compound  space group  system  functional  remark  result
Bi₃SbSeTe₅  Cm  2D form, 3-layer  PBE+D3(BJ)  -  calculated smallest direct gap 0.332 eV
Ti₂CTe₂  I4/mmm  P dopant on a Te site, 1-in-10 replacement  LDA  -  electronic DOS in a window of about ±0.4 eV centered on the Fermi energy 0.645 states/eV per atom
iron triantimonide skutterudite  -  -  PBEsol  -  electronic DOS in a window of about ±0.4 eV centered on the Fermi energy 0.750 states/eV per atom; spin polarisation of the electronic states near the Fermi level -65.28 %; maximum site-projected spin moment 0.965 μ_B
WSeTe  P6₃mc  -  HSE06  -  calculated smallest direct gap 1.899 eV
Hf8C5  R-3m  -  MACE-MPA-0 (machine-learned potential)  -  K_0 187 GPa
GaAlAs₂  Cm  (010) surface, 10.1-Å-thick slab  LDA  doubtful: it includes the strain energy of another functional's geometry  surface energy γ 0.87 J/m²
InSn  C2/m  -  PBE  -  electronic DOS in a window of about ±0.2 eV centered on the Fermi energy 0.458 states/eV per atom; Fermi-surface average of v_F 13.22 10⁵ m/s
Al₃In₂As₃Sb₂  Cm  -  PBEsol  -  calculated band gap 0.59 eV
MgHf2O5  Cmcm  -  r2SCAN  doubtful  hole conductivity effective mass (directional harmonic mean) 1.050 m_e
Cd₃SSeTe  Imm2  neutral S antisite on the Se site, 30-site supercell, all Δμ = 0 relative to the elemental phases  PET-OMat-S (machine-learned potential)  -  formation energy 0.01 eV
CoNiCu  P3m1  (112̄0) surface, 3.7-Å-thick slab  RPBE  -  workfunction 3.98 eV
marcasite-type ruthenium diarsenide  -  Ir dopant on a Ru site, 1-in-8 replacement  PBEsol  doubtful  net spin magnetic moment per cell 0.323 μ_B; maximum site-projected spin moment 0.058 μ_B